Computed values

With r²SCAN, we obtain for MnVN (P4/nmm) a magnetization M of 0.0 μ_B/atom.